First-principles data

Re grain boundary diffusion along the Σ9 (221)[1-10] symmetric tilt boundary in fcc Ir; r²SCAN (remark: this method missed its lab check); migration barrier of the pair of substitutional Re and a vacancy on Ir sites (along [1-10]): 2.15 eV; migration barrier of the pair of substitutional Re and a vacancy on Ir sites (along [11-4]): 2.15 eV; migration barrier of the Re interstitial or interstitialcy (along [1-10]): 1.78 eV; migration barrier of the Re interstitial or interstitialcy (along [11-4]): 2.09 eV